Simulation summary

Calculations on ordered AlSb0.25As0.75 in P-43m, No. 215 with r²SCAN+rVV10 yield a ΔE_f of -0.5 eV/atom. With r²SCAN+U+rVV10, we obtain for F4SnV in C2/c, No. 15 a volumetric mass density of 5.07 g/cm3 and an energy relative to competing phases of 38 meV per atom. Calculations on Si(CN2)2 (silicon dicarbodiimide) in Pn-3m, No. 224 with r²SCAN+rVV10 yield a ΔE_f of -0.2 eV/atom. Calculations on AlO4V2 in C2/m, No. 12 with r²SCAN+U yield a largest site-resolved magnetic moment of 1.85 Bohr magnetons, a magnetization of 0.00 T, an unsigned degree of spin polarisation at E_F of 100 % and an energy of the lowest non-ferromagnetic order relative to the ferromagnetic state of -196 meV per magnetic atom. With r²SCAN+rVV10, we obtain for the (101) surface of AgCuZnGeTe4 in I-4 a surface energy per unit area of 0.5 J m-2. Calculations on AsCuGaO5 in Pnma, No. 62 with r²SCAN+U yield a calculated band gap of 2.4 eV. With DFT-HSE06, we obtain for Ra2SiO4 in C2/c a calculated minimum vertical gap between the valence and conduction bands of 4.91 eV. Calculations on Cd2N3Ti4 in P-3m1, No. 164 with DFT-r2SCAN yield a shear modulus μ of 79.6 GPa and an elastic modulus of 204 GPa.